DFT results

Within r2SCAN meta-GGA, vacancy-mediated migration of Bi in cubic titanium(III) nitride (TiN) [Fm-3m, cubic] (substituting for N, as a complex with a vacant N site) (remark: this method missed its lab check) is found to have an activation energy of diffusion at a fixed vacancy concentration of 2.70 eV. Within r2SCAN meta-GGA, vacancy-mediated migration of Ta in tetragonal Nb$_{4}$N$_{3}$ [I4/mmm, tetragonal] (substituting for Nb, as a complex with a vacant Nb site) (remark: this method missed its lab check) is found to have an activation energy of diffusion at a fixed vacancy concentration of 3.52 eV.